DFT results

A neutral Ga-on-Te antisite (site 1 of 4) in InGa3Te2Se2 [P3m1] (48-atom cell, from the pure elements) was studied in rVV10, where its defect formation energy equals 1.9 eV. Within PBEsol, a neutral Ir-on-Ni antisite in Hf5IrNi2 [Fmmm] (32-atom cell, from the pure elements) is found to have a defect formation energy of -0.8 eV. Cuᵢ⁰ in monoclinic Ga₈Te₃Se₅ [Cm] (32-atom cell, from the pure elements) was studied in optB88-vdW (remark: doubtful: it includes the strain energy of another functional's geometry), where its defect formation energy equals 1.6 eV. Within HSE06, V_Pt⁰ (next to 4 Au and 8 Pt) in tetragonal WPt₆Au [P4/mmm] (32-atom cell, from the pure elements) (remark: doubtful: it includes the strain energy of another functional's geometry) is found to have a defect formation energy of 1.3 eV. In_Nb⁰ in tetragonal Mg₂NbRh₄In [P4/mmm] (32-atom cell, from the pure elements) was studied in SOGGA (remark: doubtful: it includes the strain energy of another functional's geometry), where its defect formation energy equals -0.2 eV. Within r²SCAN, a neutral Y-on-Sc antisite in YScPd2 [Fm-3m] (32-atom cell, from the pure elements) is found to have a defect formation energy of 0.0 eV. V_Mg⁰ in orthorhombic MgY₂S₄ [Cmc2₁] (28-atom cell, from the pure elements) was studied in LDA (remark: doubtful: it includes the strain energy of another functional's geometry), where its defect formation energy equals 5.4 eV. Within MACE-MPA-0 (machine-learned potential), S_Te⁰ in monoclinic Cd₄S₃Te [Pm] (32-atom cell, from the pure elements) is found to have a defect formation energy of -0.5 eV. V_Pb⁰ in tetragonal Sc₂Pd₂Pb [P4/mbm] (30-atom cell, from the pure elements) was studied in PBEsol, where its defect formation energy equals 2.3 eV. Within rev-vdW-DF2, V_Ir⁰ (site 1 of 3) in orthorhombic Ca₂Ir₅B₄ [Fmmm] (44-atom cell, from the pure elements) (remark: doubtful: it includes the strain energy of another functional's geometry) is found to have a defect formation energy of 3.1 eV. Liᵢ⁰ in trigonal Hf₂SeTe₃ [P3̄m1] (36-atom cell, from the pure elements) was studied in SevenNet-0+D3(BJ) (machine-learned potential), where its defect formation energy equals -1.5 eV. A neutral Sc vacancy (site 2 of 3) in Sc3MoN4 [P2/c] (32-atom cell, from the pure elements) was studied in PET-MAD-S 1.6 (machine-learned potential), where its defect formation energy equals 5.1 eV. Within AM05, Nb_Rh⁰ in hexagonal Nb₂Mn₃Rh [P6₃/mmc] (36-atom cell, from the pure elements) (remark: doubtful: it includes the strain energy of another functional's geometry) is found to have a defect formation energy of 1.5 eV. Mo_Se⁰ (site 4 of 4) in rhombohedral WMoSe₄ [R3m] (24-atom cell, from the pure elements) was studied in MACE-MPA-0 (machine-learned potential) (remark: doubtful: it includes the strain energy of another functional's geometry), where its defect formation energy equals 4.2 eV. Within r²SCAN, V_Au⁰ in tetragonal RhPt₆Au [P4/mmm] (32-atom cell, from the pure elements) is found to have a defect formation energy of 0.6 eV. Cuᵢ⁰ in cubic Cs₂AgIrCl₆ [Fm3̄m] (30-atom cell, from the pure elements) was studied in TM (remark: doubtful: it includes the strain energy of another functional's geometry), where its defect formation energy equals 2.3 eV. Within HSE06, a neutral Te-on-Sc antisite (next to 3 As and 3 Te) in Sc3As2Te [P63/mmc] (48-atom cell, from the pure elements) (remark: doubtful: it includes the strain energy of another functional's geometry) is found to have a defect formation energy of 5.1 eV. Within MACE-MPA-0+D3(BJ) (machine-learned potential), a neutral Hf vacancy (next to 3 Se and 3 Te) in Hf3Se4Te2 [C2/m] (27-atom cell, from the pure elements) is found to have a defect formation energy of 4.7 eV. V_Te⁰ (site 4 of 9) in trigonal InSb₅Te₉ [P3m1] (45-atom cell, from the pure elements) was studied in rVV10, where its defect formation energy equals 1.5 eV. Kᵢ⁰ in orthorhombic Ta₂O₅ [Cmmm] (28-atom cell, from the pure elements) was studied in PBEsol, where its defect formation energy equals -1.3 eV. Within MACE-MPA-0 (machine-learned potential), Zr_V⁰ in tetragonal ZrVRh₆ [P4/mmm] (32-atom cell, from the pure elements) is found to have a defect formation energy of -1.0 eV. Within HSE06, V_Te⁰ in hexagonal Sc₃Sb₂Te [P6₃/mmc] (48-atom cell, from the pure elements) (remark: doubtful: it includes the strain energy of another functional's geometry) is found to have a defect formation energy of 4.3 eV. Within HSE06+D3(BJ), V_S⁰ in monoclinic HfTiS₂Se₂ [C2/m] (36-atom cell, from the pure elements) (remark: doubtful: it includes the strain energy of another functional's geometry) is found to have a defect formation energy of 3.8 eV. Within PBEsol, Hᵢ⁰ in monoclinic Zr₄N₃ [C2/m] (42-atom cell, Zr-rich) is found to have a defect formation energy of -0.7 eV. V_C⁰ in monoclinic LaYFe₂CGe₂ [Cm] (28-atom cell, from the pure elements) was studied in r²SCAN (remark: doubtful), where its defect formation energy equals 0.5 eV. V_Se⁰ in orthorhombic Mg₂Cd₂S₃Se [Cmmm] (32-atom cell, from the pure elements) was studied in r2SCAN+D3(BJ)-ATM, where its defect formation energy equals 3.1 eV. V_Hf⁰ in cubic Hf₃ZrC₄ [Pm3̄m] (32-atom cell, from the pure elements) was studied in PET-MAD-S 1.6 (machine-learned potential) (remark: doubtful: the cell's symmetry or starting geometry may have kept it from a lower structure), where its defect formation energy equals 9.2 eV. V_Ba⁰ in cubic Ba₂ScPbO₆ [Fm3̄m] (30-atom cell, from the pure elements) was studied in r²SCAN, where its defect formation energy equals 10.4 eV. V_Zn⁰ in orthorhombic BaCaZnSb₂ [Cmc2₁] (30-atom cell, from the pure elements) was studied in PBEsol, where its defect formation energy equals 1.5 eV. V_P⁰ (site 7 of 8) in trigonal GaAlP₂ [P3m1] (48-atom cell, from the pure elements) was studied in HSE06 (remark: doubtful: it includes the strain energy of another functional's geometry), where its defect formation energy equals 4.6 eV. Within LDA, V_Se⁰ (3-fold site) in monoclinic Al₂Se₅ [C2/m] (42-atom cell, Se-rich) (remark: doubtful: it includes the strain energy of another functional's geometry) is found to have a defect formation energy of 3.3 eV. Arᵢ⁰ in tetragonal Ta₄Ni₅Sn₅ [I4̄] (28-atom cell, from the pure elements) was studied in PET-OMat-S (machine-learned potential), where its defect formation energy equals 3.5 eV.